Simulation summary

According to r²SCAN+rVV10, the reaction Al(CH3)3(g) → Al(CH3)2* + CH3* (dissociative adsorption; Al(CH3)2 goes to the C atom and CH3 to the Si atom) at an atom of a step's edge and the lower terrace's nearest (bare C and bare Si) on otherwise H-covered 4H-SiC(0001) with bilayer steps (2.62 nm² cell) has a length of the newly formed Al-C bond in the product of 2.02 Å and a length of the newly formed C-Si bond in the product of 1.89 Å.